First-principles data

crystal  case  functional  ⟨d(Ga-N)⟩ to the surface before the kick [angstrom]  intragroup Ga-H bond length before the kick [angstrom]  net Bader charge on the group before the kick [e]  net atomic charge from Bader analysis of the Ga atom about to be kicked [e]  mean Bader charge ⟨q_N⟩ of its bonding partners before the recoil [e]
GaN(0001), with H on three in four of the top Ga atoms  recoil ejection of GaH from the surface, kick along the outward normal to the group GaH as a whole, which has 3 Ga-N bonds to the surface and whose Ga lies 1.55 Å below the highest atom, 1.05 nm² cell at 0 K  r2SCAN meta-GGA  1.97  1.55  1.07  1.43  -1.59